harmonic transition-state theory on r2SCAN+rVV10//rev-vdW-DF2 predicts that the reaction Cu(P(CH3)3)(Cp)* → Cu(P(CH3)3)* + (Cp)* on Al-terminated θ-CuAl2(001) precovered with 15.9 Al per nm² (simulation cell of 1.83 nm² in the surface plane) (remark: the same calculation in rev-vdW-DF2 missed its lab check on clean surfaces' barriers; an adsorbed state may be short-lived; the saddle has no imaginary mode on a rigid slab; the saddle is mainly another motion than the bond's breaking; may be too fast, as any rise to the separated fragments isn't counted) has a log₁₀ of the forward rate constant kf (s⁻¹) at 200 °C of 10.4, a log₁₀ of the forward rate constant kf (s⁻¹) at 300 °C of 10.7 and a log₁₀ of the forward rate constant kf (s⁻¹) at 400 °C of 11.0.